compound & symmetry & case & experiment & functional & remark & surface energy σ [J m-2] \\
\hline
Ag2MgGeTe4 & I-4 & (101) surface & - & r2SCAN+rVV10 & - & 0.4 \\
LiBC & P63/mmc & (0001) surface & - & DFT-r2SCAN & - & 1.2 \\
Mg4 S1 Se3 & P$\bar{4}$3m, cubic & (110) facet & - & DFT-r2SCAN & - & 0.6 \\
Mg1 O3 Pd1 & P2$_{1}$/c, monoclinic & (10$\bar{3}$) facet & - & r2SCAN+rVV10 & - & 2.0 \\
Cd2 O8 Te3 & C2, monoclinic & (001) facet & - & DFT-r2SCAN & - & 0.2 \\
Ag1 Al2 In4 Li5 Te12 & I$\bar{4}$, tetragonal & (100) facet & - & DFT-r2SCAN & - & 0.6 \\
Cd1 Hg4 Sr1 & P$\bar{6}$, hexagonal & (11$\bar{2}$0) facet & - & DFT-r2SCAN & perhaps lowered by a distortion & 0.5 \\
Ag1 Al2 Bi1 O12 Ti2 Y2 & P1, triclinic & (001) facet & - & DFT-r2SCAN & - & 1.2 \\
Cs3 Ta1 Te4 & Pnma, orthorhombic & (120) facet & - & r2SCAN+rVV10 & - & 0.3 \\
Al3 Pd5 & Pbam, orthorhombic & (010) facet & - & DFT-r2SCAN & - & 1.8 \\
Ir1 O3 Sr1 & Cmcm, orthorhombic & (110) facet & - & DFT-r2SCAN & - & 1.4 \\
LiGaGeSe4 & I-4 & (100) surface & - & r2SCAN+rVV10 & - & 0.6 \\
α-sodium metavanadate & - & (110) facet & - & r2SCAN+rVV10 & - & 0.5 \\
KMg2BiSe & P21/m & (001) surface & - & r2SCAN+rVV10 & may be polar & 0.7 \\
TaSe3 & P21/m & (20-1) surface & - & r2SCAN+rVV10 & - & 0.3 \\
Cs2 Sn2 Te5 & C2/c, monoclinic & (010) facet & - & r2SCAN+rVV10 & - & 0.2 \\
CaIrO3-type alumina & Cmcm, orthorhombic & (041) facet & Al2O3 (phase not stated): mean surface energy = 0.905 J/m² (polycrystal) & DFT-r2SCAN & perhaps lowered by a distortion & 2.9 \\
Cs2 F6 Pb1 & P$\bar{3}$m1, trigonal & (01$\bar{1}$2) facet & - & DFT-r2SCAN & - & 0.2 \\
Ca2 Pb1 S1 Se3 Sr1 & P4/mmm, tetragonal & (001) facet & - & DFT-r2SCAN & - & 0.4 \\
Au1 Br6 Cs1 Si2 & Pa$\bar{3}$, cubic & (100) facet & - & DFT-r2SCAN & - & 0.1 \\
K1 Na1 Sb2 Se4 & P1, triclinic & (001) facet & - & r2SCAN+rVV10 & - & 0.2 \\
titanium orthosilicate & Cmmm, orthorhombic & (110) facet & - & DFT-r2SCAN & - & 0.8 \\
Zr5Cu4 & I4/mmm & (110) surface & - & DFT-r2SCAN & - & 1.7 \\
La1 N3 Nb2 O3 Sr1 & Pm, monoclinic & (101) facet & - & DFT-r2SCAN & may be polar & 1.4 \\
Ge1 Si5 Ta1 W2 & C2, monoclinic & (100) facet & - & DFT-r2SCAN & - & 1.9 \\
Lu1 Pd6 Zr1 & Fm$\bar{3}$m, cubic & (331) facet & - & DFT-r2SCAN & - & 1.9 \\
Co1 Mn2 N3 & P$\bar{3}$m1, trigonal & (10$\bar{1}$2) facet & - & DFT-r2SCAN & - & 0.9 \\
Cu3 P6 Si3 Sn2 & I$\bar{4}$3m, cubic & (111) facet & - & DFT-r2SCAN & may be polar & 1.0 \\
Ca1 P1 S1 Y1 & R3m, rhombohedral & (10$\bar{1}$7) facet & - & r2SCAN+rVV10 & - & 1.1 \\
As1 Na1 S1 Si1 & Amm2, orthorhombic & (100) facet & - & r2SCAN+rVV10 & - & 0.1 \\
BaLa3LuSi3O13 & P63 & (10-12) surface & - & DFT-r2SCAN & - & 1.1 \\
As1 K1 Si1 & P6$_{3}$mc, hexagonal & (0001) facet & - & r2SCAN+rVV10 & - & 0.6 \\